{"formula": "monoclinic (NH4)2VOF4·H2O", "sg": "P21/c", "xc": "r²SCAN+U+rVV10", "V/N [Å³ per atom]": 8.4}
{"formula": "triclinic C22H13IO2", "sg": "P-1", "xc": "r²SCAN+rVV10", "V/N [Å³ per atom]": 10.8}